Simulation summary

crystal	symmetry	case	functional	result	measured
Rh4CuAl3	Pmmm	Ni substituting for Cu, 1 in 4	DFT (r2SCAN)	lattice parameter along the a axis 2.969 angstrom; lattice parameter b 4.184 angstrom; unit-cell edge length c 8.386 angstrom; mean dopant-site bond length (CN = 14) 2.729 angstrom; volume change per atom -0.209 %	-
In6N2PAs3	P1	-	DFT (r2SCAN)	lattice parameter along the a axis 4.004 angstrom; lattice parameter b 7.035 angstrom; unit-cell edge length c 10.67 angstrom	-
MgVO3	#63	point defect Se(O) (2-fold site), site fraction 1/18	hybrid DFT (HSE06)	lattice parameter along the a axis 5.251 angstrom; lattice parameter b 10.41 angstrom; unit-cell edge length c 5.202 angstrom; average nearest-neighbor distance at the doped site 2.187 angstrom; volume change per atom 2.861 %	-
SrZrGeO5	#15	point defect Sn(Zr), site fraction 1/4	DFT (r2SCAN)	lattice parameter along the a axis 6.964 angstrom; lattice parameter b 9.346 angstrom; unit-cell edge length c 7.486 angstrom; mean dopant-site bond length (CN = 6) 2.073 angstrom; volume change per atom -1.040 %	-
Al3NPAs	P1	-	DFT (r2SCAN)	lattice parameter along the a axis 3.635 angstrom; lattice parameter b 5.982 angstrom; unit-cell edge length c 9.714 angstrom	-
La3GeS2	#71	-	DFT (r2SCAN)	lattice parameter along the a axis 4.293 angstrom; lattice parameter b 6.020 angstrom; unit-cell edge length c 12.77 angstrom; theoretical density 5.570 g/cm³; mean nearest-neighbor separation 3.010 angstrom; shortest interatomic contact 3.010 angstrom	-
Cd6HgTe7	P1	S substituting for Te (site 1 of 7), 1 in 14	DFT (r2SCAN)	lattice parameter along the a axis 4.609 angstrom; lattice parameter b 7.971 angstrom; unit-cell edge length c 13.79 angstrom; mean dopant-site bond length (CN = 4) 2.593 angstrom; volume change per atom -2.294 %	-
Mg2Ga	#155	-	DFT (PBEsol)	lattice parameter along the a axis 5.334 angstrom; unit-cell edge length c 14.63 angstrom; theoretical density 3.272 g/cm³; mean nearest-neighbor separation 2.998 angstrom; shortest interatomic contact 2.993 angstrom	Mg2Ga (P-62c): density = 3.25 g/cm³ (single crystal, X-ray density)